Calculations on the Σ39 (752)[-111] symmetric tilt grain boundary in diamond-cubic Si with DFT-r2SCAN (remark: not checked against measurements) yield a work of separation W_sep to relaxed, clean crystal surfaces of 2.85 J/m² and a single-crystal cleavage work parallel to the boundary planes of 3.48 J/m².
Calculations on the Σ9 (7 7 10)/(-1 -1 14)[1-10] asymmetric tilt grain boundary in bcc Ta with DFT-r2SCAN (remark: not checked against measurements; may depend on the cell's size) yield a work of separation W_sep to relaxed, clean crystal surfaces of 4.32 J/m².
Calculations on the Σ19 (32-50) twin boundary in WC-type WC with DFT-r2SCAN (remark: not checked against measurements) yield a work of separation W_sep to relaxed, clean crystal surfaces of 4.51 J/m² and a single-crystal cleavage work parallel to the boundary planes of 8.20 J/m².
With DFT-r2SCAN, we obtain for the twin boundary on (30-35) in WC-type TaN (remark: not checked against measurements; a lower structure may exist) a work of separation W_sep to relaxed, clean crystal surfaces of 4.67 J/m².
With DFT-r2SCAN, we obtain for Σ3 (7 7 -11)/(-5 -5 13)[1-10] ATGB in fcc Al (remark: not checked against measurements) a work of separation W_sep to relaxed, clean crystal surfaces of 1.60 J/m² and a single-crystal cleavage work parallel to the boundary planes of 2.11 J/m².
With DFT-r2SCAN, we obtain for Σ3 (110)/(114)[1-10] ATGB in fcc Au (remark: not checked against measurements) a work of separation W_sep to relaxed, clean crystal surfaces of 1.97 J/m² and a single-crystal cleavage work parallel to the boundary planes of 2.17 J/m².